gaseous ZrCp2Me2, name: bis(cyclopentadienyl)dimethylzirconium | G0W0@ωB97X-D3(BJ)//ωB97X-D3(BJ) (remark: not checked against measurements) | binding energy of occupied level 13 (counted from the highest, with levels of like energy grouped) 20.6 eV | binding energy of occupied level 14 (counted from the highest, with levels of like energy grouped) 22.6 eV | binding energy of occupied level 15 (counted from the highest, with levels of like energy grouped) 27.0 eV | binding energy of occupied level 16 (counted from the highest, with levels of like energy grouped) 35.6 eV